{"formula": "rhombohedral GeSb₂Te₄ (0001) deposited on TiO₂ (101) (I4₁/amd)", "xc": "r2SCAN+rVV10 with HSE06 band edges", "valence band offset ΔEv (positive if lower in TiO₂) [eV]": 3.40}
{"formula": "cubic Mo₃Ga (100)/rhombohedral Fe₂O₃ (101̄1)", "xc": "r2SCAN+rVV10", "remark": "this method failed a lab check: work of separation", "separation work [J m-2]": 2.86}
{"formula": "W3Ga on amorphous SiO2", "xc": "DFT-r2SCAN", "remark": "a learned potential made the glass", "WF_eff [eV]": 4.327, "vacuum WF of the gate electrode with the dielectric removed [eV]": 4.434, "W_sep (unrelaxed) [J m-2]": 0.634}
{"formula": "MgCu2-type ZrW₂ (111)/monoclinic Ta₂O₅ (100) Schottky contact", "xc": "r2SCAN+rVV10 with HSE06 band edges", "remark": "this method failed a lab check: a barrier's change between two metals on one substrate", "n-type SBH [eV]": 0.17, "p-type SBH [eV]": 4.51}
{"formula": "Mo (111)/single-layer WS₂ junction", "xc": "r2SCAN+rVV10 with HSE06 band edges", "remark": "this method failed a lab check: a barrier's change between two contacts, against spectra", "n-type SBH [eV]": 0.66, "p-type SBH [eV]": 1.407}
{"formula": "Pm-3m Ni3Si(110) on P-62m SrP(10-10)", "xc": "r2SCAN+rVV10", "remark": "this method failed a lab check: work of separation", "separation work [J m-2]": 2.82}
{"formula": "P-6m2 LiPd(10-11) on Fd-3m YIr2(111)", "xc": "r2SCAN+rVV10", "separation work [J m-2]": 3.33, "minimum atom–atom distance between film and substrate [Å]": 2.55}
{"formula": "Ti₅Si₃ in contact with CdSe (101̄0)", "xc": "r2SCAN with HSE06 band edges", "remark": "this method failed a lab check: a barrier's change between two contacts on one III–V crystal; this method failed a lab check: a barrier's change between two nitrides or other such compounds on Si or Ge", "n-type SBH [eV]": -0.09, "p-type SBH [eV]": 1.51}